Simulation summary

[DFT (r2SCAN)] Sn substituting for Si at the (112)[1-10] symmetric tilt grain boundary in C11b MoSi2, substituting for Si 2.8 Å from the boundary plane, one solute atom per 0.82 nm² (remark: not checked against measurements): ΔE_seg from a substitutional site in bulk MoSi₂ (negative = attractive) = -0.28 eV
[DFT (r2SCAN)] Cl substituting for Si at the coincidence interface of tetragonal MoSi2(110) with β-Si3N4(0001), solute replacing Si, d = 3.4 Å from the interface plane, solute density 1/0.53 nm⁻², coincidence cell 3:1, twist 29.9°, ε(Si₃N₄) = 3.1%, 2.8% (remark: not checked against measurements; an idealized interface, with no sites tried inside the Si3N4): ΔE_seg from a substitutional site in bulk MoSi₂ (negative = attractive) = -1.88 eV
[RPBE] Cl substituting for Si at the coincidence interface of tetragonal MoSi2(110) with Ti-terminated TiN(111), one solute atom per 0.71 nm², matched at 4:9 surface cells, rotated by 0.1°, TiN strained by 0.9% and 0.6% (remark: not checked against measurements; an idealized interface, with no sites tried inside the TiN): energy change on moving the solute from a substitutional site in bulk MoSi₂ to the most stable segregation site = -1.43 eV